DFT results

underdense amorphous InGaZnO4 of density 5.53 g/cm³, Zn atom (bonded to 4 O; 3.62 Å from the defect) at interstitial H (charge -1; as H on metal; nearest metals In at 1.9 Å, In at 2.0 Å, Zn at 2.2 Å, Ga at 3.2 Å and Zn at 3.3 Å) by HSE06 on r2SCAN geometries (remark: such values missed their lab check; a learned potential made the glass; usually not the lowest form at this charge) → quadrupole coupling C_Q of ⁶⁷Zn 29.1 MHz